Calculated properties

r²SCAN on HSE06 geometries gives B on Al's site next to Ca on Al's site in wurtzite AlN [P63mc] (charge 0, spin 1/2, about Cs symmetry, nucleus: Al with 4 N at 1.87 to 1.92 Å, 1.92 Å from the atom with the most spin) (remark: the isotropic part lacks core polarization) an a_iso(²⁷Al) of -25.2 MHz and a ²⁷Al anisotropic hyperfine constant b (A∥ = a + 2b) of 0.94 MHz.
PBEsol on HSE06 geometries gives Ca incorporated on the Al sublattice adjacent to Hf incorporated on the Al sublattice in corundum (Al₂O₃) (charge -1, spin 1/2, about C3 symmetry, nucleus: Al with 6 O at 1.84 to 2.01 Å, 3.52 Å from the atom with the most spin, mean of 3 alike) (remark: the isotropic part lacks core polarization) an a_iso(²⁷Al) of -0.29 MHz and a ²⁷Al anisotropic hyperfine constant b (A∥ = a + 2b) of 0.54 MHz.